DFT results

| compound | space group | system | theory | calculated bandgap energy [eV] |
|---|---|---|---|---|
| orthorhombic AgIr₂La₂ | Immm | keeping the La₂Ir₂Cu lattice | HSE03 | 0.0 |
| rhombohedral BiInRb₂Br₆ | R3 | - | hybrid DFT (HSE06) | 2.3 |